DFT results

Nb2SbO7F (Cmmm), -1.5% biaxial strain in the (001) plane
functional: HSE06
longest distance from F to its first shell of neighbours: 2.061 Å
strain normal to the (001) plane: 0.235 %

iodine pentafluoride (IF₅) (Cmc2₁)
functional: HSE06+D3
longest distance from F to its first shell of neighbours: 1.913 Å

CClF3 (Cmc21), at 2 GPa
functional: HSE06+D3
longest distance from F to its first shell of neighbours: 1.333 Å
change in volume: -15.91 %

C₁₇H₁₀FN₃O₂ (P-1)
functional: rVV10
longest distance from F to its first shell of neighbours: 1.380 Å

BiNS₂F₆ (Cmmm)
functional: HSE06+D3
longest distance from F to its first shell of neighbours: 2.003 Å

HfK₂HF₅ (Amm2), at p = 16 GPa
functional: HSE06
remark: doubtful: two programs disagree under PBEsol
longest distance from F to its first shell of neighbours: 2.457 Å

Be₂KF₅ (C2), -1% strain applied along the [001] axis
functional: HSE06
longest distance from F to its first shell of neighbours: 1.574 Å
mean transverse strain: 0.126 %

IrAg₂BaF₈ (P2/m), (100) in-plane biaxial strain of +1.5%
functional: r2SCAN
longest distance from F to its first shell of neighbours: 2.924 Å
strain normal to the (100) plane: -1.416 %

C₁₀H₄F₃NO₂S (P2₁/c), at p = 4 GPa
functional: r2SCAN+D3(BJ)
longest distance from F to its first shell of neighbours: 1.352 Å
change in volume: -15.71 %

C₁₂F₈N₄S₂ (C2/m), at p = 3 GPa
functional: r2SCAN+D3(BJ)
longest distance from F to its first shell of neighbours: 1.320 Å
change in volume: -12.51 %

BiAgCuF₈ (Cm), -1.5% strain applied along the [100] axis
functional: r2SCAN
longest distance from F to its first shell of neighbours: 2.288 Å

C₂H₈FN₄O₄P (Cc), -0.5% strain applied along the [001] axis
functional: HSE06+D3
longest distance from F to its first shell of neighbours: 1.572 Å
mean transverse strain: 0.051 %

GaMgF₅ (C2/c), (100) in-plane biaxial strain of -1.2%
functional: HSE06
longest distance from F to its first shell of neighbours: 2.026 Å
strain normal to the (100) plane: 0.138 %

H₈TiN₂F₆ (P-3m1)
functional: HSE06+D3
remark: doubtful: two programs disagree under rev-vdW-DF2
longest distance from F to its first shell of neighbours: 2.414 Å

InAg₂F₅ (Cmcm), (010) in-plane biaxial strain of -1%
functional: r2SCAN
longest distance from F to its first shell of neighbours: 2.404 Å

C₁₈H₁₀F₃NO₆S₄ (P-1)
functional: rVV10
longest distance from F to its first shell of neighbours: 1.369 Å